Simulation summary

We ran PBEsol on SnGe5Se3TeS2 [Cm] and found that its formation energy is -0.26 eV per atom.

We ran LDA on the (11-20) surface of KTlO2 [R-3m] (6.9 Å film) and found that its electron affinity is 3.44 eV.

When the Si_Al defect in Heusler AlCo2Nb [No. 225] (1/8 substitution) is calculated with PBEsol, the density of states within about 0.4 eV of the Fermi level is 0.558 states/eV per atom, the spin polarisation near the Fermi level is -6.17 %, the net spin moment of the cell is 16.75 μB and the largest spin moment on one atom is 1.055 μB.

We ran HISS on tetragonal NbScSi [No. 139] and found that its density of states within about 0.2 eV of the Fermi level is 0.653 states/eV per atom.

When the Na_Rb defect in orthorhombic PdKRbBr4 [No. 47] (1/8 substitution) is calculated with AM05, the substitution energy is 0.89 eV.

When the (11-20) rhombohedral Pd6Ca8Sr surface [No. 148] (film 8.6 angstroms in thickness) is calculated with PBEsol, the work function is 3.00 eV.

We ran TM on the Zn_Ir^{×} defect (next to 4 Cu and 8 Ir) in tetragonal ZnCuIr2 [No. 99] (simulation box of 32 atoms) and found that its density of states within about 0.4 eV of the Fermi level is 0.661 states/eV per atom.

We ran MACE-MPA-0 (machine-learned potential) on the (110) tetragonal Al5Ni surface [No. 123] (film 7.9 angstroms in thickness) and found that its surface energy is 1.11 J/m².

We ran PET-MAD-S 1.6 (machine-learned potential) on monoclinic Ca2C2At [No. 15] and found that its lowest optical phonon at the zone centre (negative if imaginary) is 52.54 cm⁻¹.

When tetragonal MnMg4STe4 [No. 82] is calculated with PET-OMat-S+D3(BJ) (machine-learned potential), the lowest optical phonon at the zone centre (negative if imaginary) is 52.73 cm⁻¹.

When a neutral Ti interstitial in HfTi4Se8Te2 [P-3m1] (45-atom cell, from the pure elements) is calculated with r2SCAN+D3(BJ) (remark: doubtful), the formation energy is -1.20 eV.

As measured, Mg2GeO4 (spinel, Fd-3m) has a refractive index of 1.768 (at 589 nm). We ran HSE06+BSE on trigonal magnesium orthogermanate [No. 164] and found that its binding energy of the lowest direct exciton is 0.705 eV and its refractive index at 589 nm with excitons is 1.817.

We ran r²SCAN on a neutral Fe vacancy (site 2 of 4) in Fe11Co5 [P4/mmm] (32-atom cell, Fe-rich) and found that its formation energy is 2.12 eV.

We ran HSE06 on tetragonal RhNb [No. 123] and found that its density of states within about 0.4 eV of the Fermi level is 0.720 states/eV per atom.

We ran vdW-DF-C09 on the Ga_B defect in orthorhombic ruthenium diboride (6.25% Ga doping) and found that its density of states within about 0.4 eV of the Fermi level is 0.271 states/eV per atom.

We ran PBEsol on orthorhombic Ga2TiZr5C2 [No. 38] and found that its volume is 16.8 Å³ per atom.